Pm-3m Sc3InN(100) on I41/amd Mg2NF(001) was studied in r2SCAN+rVV10 (remark: this method failed a lab check: work of separation), where its work of separation equals 1.18 J/m².
Within r2SCAN+rVV10, ThNi2 (0001) [P6/mmm] deposited on Mg3Sb2 (10-11) [P-3m1] (remark: this method failed a lab check: work of separation) is found to have a work of separation of 2.17 J/m².
Within r2SCAN+rVV10, a Bi (0001) coating on TiO2-terminated SrTiO3 (001) (cubic perovskite structure) (remark: this method failed a lab check: a work of adhesion's change between two substrates) is found to have a work of separation of 0.41 J/m², a work of adhesion (at most twice the metal's surface energy) of 0.41 J/m² and a contact angle of 71 degrees.
HfGeO4 (001) [I41/a] deposited on Y2Ti2O7 (100) [Fd-3m] was studied in r2SCAN+rVV10, where its work of separation equals 1.91 J/m², its shortest distance across equals 2.04 Å and its interface dipole equals 0.24 eV.
Within r2SCAN+rVV10, LaGaO3 (100) [Pnma] deposited on BaO2 (001) [I4/mmm] is found to have a work of separation of 0.79 J/m², a shortest distance across of 2.44 Å and an interface dipole of 1.05 eV.
Within r2SCAN+rVV10, KH (100) [Fm-3m] deposited on WSe2 (0001) [P63/mmc] is found to have a work of separation of 0.26 J/m², a shortest distance across of 3.48 Å and an interface dipole of -0.55 eV.
Within r2SCAN+rVV10, BaO2 (001) [I4/mmm] deposited on ZnGa2S4 (100) [I-4] is found to have a work of separation of 0.25 J/m², a shortest distance across of 2.94 Å and an interface dipole of -0.31 eV.
Cu(111) on HfN(001) (rock salt structure) was studied in r2SCAN+rVV10, where its work of separation equals 2.86 J/m², its work of adhesion (at most twice the metal's surface energy) equals 2.86 J/m², its contact angle equals 57 degrees and its spacing equals 2.36 Å.
Nb2B3 (010) [Cmcm] deposited on AlGaN2 (010) [Pmc21] [wurtzite (10-10)] was studied in r2SCAN+rVV10 (remark: this method failed a lab check: work of separation), where its work of separation equals 2.71 J/m².
Cu2MgSiSe4 (010) [Pmn21] deposited on CuInS2 (101) [I-42d] was studied in r2SCAN+rVV10, where its work of separation equals 0.49 J/m², its shortest distance across equals 2.27 Å and its interface dipole equals -0.46 eV.
Within r2SCAN+rVV10, Os(0001) on LiNbO3(11−20) (lithium niobate structure) (remark: this method failed a lab check: a work of adhesion's change between two substrates) is found to have a work of separation of 1.62 J/m², a work of adhesion (at most twice the metal's surface energy) of 1.62 J/m² and a contact angle of 124 degrees.
I4/mmm WSi2(101) on F-43m ScNiSb(110) was studied in r2SCAN+rVV10 (remark: this method failed a lab check: work of separation), where its work of separation equals 2.49 J/m².